Calculated properties

wurtzite GaN [P63mc], Be on Ga's site next to a vacancy of Ga, net spin 2 μB at charge 0 and 3 μB at charge -1; HISS (remark: the same atoms are lower as another defect; may be a broken-symmetry spin state; the spin is unsure; such values missed their lab check); ΔE_rel at q = 0, initial geometry q = -1: 0.72 eV; mean number of phonons emitted (Huang–Rhys factor) on relaxing in charge state 0 from the charge -1 geometry: 18; ħω_eff, charge state q = 0, along the 0/-1 configuration coordinate: 35 meV; ΔE_rel at q = -1, initial geometry q = 0: 0.68 eV; mean number of phonons emitted (Huang–Rhys factor) on relaxing in charge state -1 from the charge 0 geometry: 16; ħω_eff, charge state q = -1, along the 0/-1 configuration coordinate: 36 meV
4H-SiC, nearest-neighbor O_{C}–Hᵢ pair, cubic-like C lattice site (k), N↑ − N↓ = 1 at charge 0 and 0 at charge -1 (moments in μB), local-minimum but not lowest-energy structure at charge 0; r2SCAN (remark: one charge would lose its carrier to a band; from an extrapolated curve; such values missed their lab check); ΔE_rel at q = -1, initial geometry q = 0: 1.06 eV
2H-AlN, nearest-neighbor C_{N}–Vac_{Al} pair, spin state with total moment 0 μB for defect charge 0 and 1 μB for defect charge -1, metastable form of the defect at charge -1; HISS (remark: it has rearranged away from the named sites; one charge is never the lowest (negative U); the same atoms are lower as another defect; such values missed their lab check); ΔE_rel at q = 0, initial geometry q = -1: 1.06 eV; mean number of phonons emitted (Huang–Rhys factor) on relaxing in charge state 0 from the charge -1 geometry: 13; ħω_eff, charge state q = 0, along the 0/-1 configuration coordinate: 76 meV; ΔE_rel at q = -1, initial geometry q = 0: 1.01 eV; mean number of phonons emitted (Huang–Rhys factor) on relaxing in charge state -1 from the charge 0 geometry: 13; ħω_eff, charge state q = -1, along the 0/-1 configuration coordinate: 73 meV
β-Ga2O3 [C2/m], S on O's site, on the O site with 3 Ga neighbours at a mean 1.91 Å, net spin 0 μB at charge +4 and 1 μB at charge +3, in a metastable form at charge +4; DD-r²SCAN (remark: it has rearranged away from the named sites; the same atoms are lower as another defect; a lower electronic state was found; one charge is never the lowest (negative U); such values missed their lab check); ΔE_rel at q = +4, initial geometry q = +3: 3.37 eV
low quartz (SiO₂), nearest-neighbor Mg_{Si}–P_{Si} pair, total magnetic moment 1 μB for q = -2 and 0 μB for q = -3; DD-r²SCAN (remark: one charge is never the lowest (negative U); the pair isn't bound at some charges; an unsure charge correction; such values missed their lab check); ΔE_rel at q = -2, initial geometry q = -3: 3.13 eV; ΔE_rel at q = -3, initial geometry q = -2: 3.03 eV
diamond cubic Si [Fd3̄m], nearest-neighbor Sn_{Si}–Zn_{Si} pair, total magnetic moment 1 μB for q = -1 and 0 μB for q = -2; HSE06 (remark: such values missed their lab check); ΔE_rel at q = -1, initial geometry q = -2: 0.14 eV; mean number of phonons emitted (Huang–Rhys factor) on relaxing in charge state -1 from the charge -2 geometry: 6.2; ħω_eff, charge state q = -1, along the -1/-2 configuration coordinate: 22 meV; ΔE_rel at q = -2, initial geometry q = -1: 0.14 eV; mean number of phonons emitted (Huang–Rhys factor) on relaxing in charge state -2 from the charge -1 geometry: 6.1; ħω_eff, charge state q = -2, along the -1/-2 configuration coordinate: 24 meV